{"formula": "Hf-Pd compound HfPd7", "sg": "Fm-3m", "case": "at 3 gigapascals", "xc": "LAK", "electronic DOS in a window of about ±0.2 eV centered on the Fermi energy [states/eV per atom]": 0.774}
{"formula": "cadmium silicide (Cd2Si)", "sg": "Fm-3m", "xc": "PBEsol", "electronic DOS in a window of about ±0.2 eV centered on the Fermi energy [states/eV per atom]": 0.232, "average v_F [10⁵ m/s]": 9.240}
{"formula": "Ba-Sr-Ni compound BaSrNi6", "sg": "R-3m", "xc": "MS1", "electronic DOS in a window of about ±0.2 eV centered on the Fermi energy [states/eV per atom]": 0.820}
{"formula": "hafnium zinc gallium nitride (Hf4ZnGaN2)", "sg": "P-6m2", "case": "uniaxial strain ε = +3% along [11-20]", "xc": "LDA", "electronic DOS in a window of about ±0.2 eV centered on the Fermi energy [states/eV per atom]": 0.307}
{"formula": "zirconium titanium platinum silicide (ZrTi2PtSi4)", "sg": "Pm", "case": "+1.6% (001) biaxial strain", "xc": "optPBE-vdW", "electronic DOS in a window of about ±0.2 eV centered on the Fermi energy [states/eV per atom]": 0.533}
{"formula": "nickel germanide (NiGe2)", "sg": "C2/m", "xc": "r2SCAN", "electronic DOS in a window of about ±0.2 eV centered on the Fermi energy [states/eV per atom]": 0.312}
{"formula": "Bi2RuFeO6", "sg": "P4/mmm", "case": "at 5 GPa", "xc": "LDA", "electronic DOS in a window of about ±0.2 eV centered on the Fermi energy [states/eV per atom]": 0.518, "spin polarization near E_F [%]": -36.81, "highest spin moment of any atom [μ_B]": 3.219}
{"formula": "Ba-In-Al compound BaIn6Al2", "sg": "P4/mmm", "xc": "HSE06", "remark": "doubtful", "electronic DOS in a window of about ±0.2 eV centered on the Fermi energy [states/eV per atom]": 0.499}
{"formula": "Zr6AlGaP", "sg": "P-6", "xc": "MS0", "electronic DOS in a window of about ±0.2 eV centered on the Fermi energy [states/eV per atom]": 0.881}
{"formula": "RuNiCu3Al5", "sg": "P4mm", "xc": "r2SCAN", "electronic DOS in a window of about ±0.2 eV centered on the Fermi energy [states/eV per atom]": 0.205, "C12 [GPa]": 131.0, "C13 [GPa]": 115.5, "C44 [GPa]": 116.1}
{"formula": "CdSrCrSnO6", "sg": "F-43m", "xc": "r2SCAN+SOC", "remark": "doubtful: the average over energy may be far from the value at the Fermi level itself, and can even change the other way", "electronic DOS in a window of about ±0.2 eV centered on the Fermi energy [states/eV per atom]": 0.362}
{"formula": "La3Ni2N3P2", "sg": "I4/mmm", "xc": "HSE06", "electronic DOS in a window of about ±0.2 eV centered on the Fermi energy [states/eV per atom]": 0.232}
{"formula": "cobalt selenide (CoSe2)", "sg": "C2/m", "case": "at 9 gigapascals", "xc": "PBEsol", "electronic DOS in a window of about ±0.2 eV centered on the Fermi energy [states/eV per atom]": 0.291}
{"formula": "TiMoCN", "sg": "R3m", "case": "at 6 gigapascals", "xc": "LDA", "electronic DOS in a window of about ±0.2 eV centered on the Fermi energy [states/eV per atom]": 0.382, "average v_F [10⁵ m/s]": 5.467}
{"formula": "mercury cobalt sulfide (HgCoS2)", "sg": "R-3m", "xc": "LDA", "electronic DOS in a window of about ±0.2 eV centered on the Fermi energy [states/eV per atom]": 0.490, "average v_F [10⁵ m/s]": 4.308, "C11 [GPa]": 168.0, "C12 [GPa]": 83.02, "C13 [GPa]": 71.17, "C33 [GPa]": 209.5}
{"formula": "titanium vanadium carbide (TiV2C2)", "sg": "Immm", "xc": "PBEsol", "electronic DOS in a window of about ±0.2 eV centered on the Fermi energy [states/eV per atom]": 0.399}